DFT results

Within r2SCAN, Co2NiPt6 (space group #69) is found to have a nearest-neighbour bond length d(Co–Pt) of 2.59 Å and a nearest-neighbour bond length d(Ni–Pt) of 2.61 Å. CsK(ClO4)2 (space group #166) was studied in r2SCAN, where its enthalpy of formation equals -0.74 eV per atom.